## CaYCo4 (F-43m)
r2SCAN results
interband ε2 at 0.5 eV: 30
interband ε2 at 0.75 eV: 45
interband ε2 at 1 eV: 56
interband ε2 at 1.25 eV: 47
interband ε2 at 1.5 eV: 31
interband ε2 at 2 eV: 20

## MgNiGe (Pnma)
r2SCAN results
interband ε2 at 3 eV: 9.9
interband ε2 at 5 eV: 7.0

## D022 HfGa3
r2SCAN results
interband ε2 at 0.5 eV: 20
interband ε2 at 0.75 eV: 13
interband ε2 at 1 eV: 14
interband ε2 at 1.25 eV: 13
interband ε2 at 1.5 eV: 18
interband ε2 at 2 eV: 24

## Pt14AgSb (Cmmm)
r2SCAN results
interband ε2 at 0.5 eV: 120
interband ε2 at 0.75 eV: 73
interband ε2 at 1 eV: 46
interband ε2 at 1.25 eV: 34
interband ε2 at 1.5 eV: 25
interband ε2 at 2 eV: 18